{"formula": "TiO2-II", "case": "biaxial ε∥ = +2.4%, (010) plane", "xc": "PET-OMat-S (machine-learned potential)", "strain-induced change in total energy [meV/atom]": 13.65, "average in-plane stress (tensile positive) [GPa]": 8.598}
{"formula": "Mg2AsCl", "sg": "R3m, no. 160", "xc": "PBEsol", "remark": "without LO-TO splitting", "maximum zone-center phonon frequency (no LO-TO splitting) [cm-1]": 324}
{"formula": "MoYSe3", "sg": "P3m1, no. 156", "xc": "PBE+D3(BJ)", "volume [Å³ per atom]": 25.7}
{"formula": "Ga2HfCo2", "sg": "I4/mmm, no. 139", "case": "uniaxial [001] strain of +2%, laterally clamped", "xc": "PBEsol", "remark": "doubtful", "strain-induced change in total energy [meV/atom]": 4.028}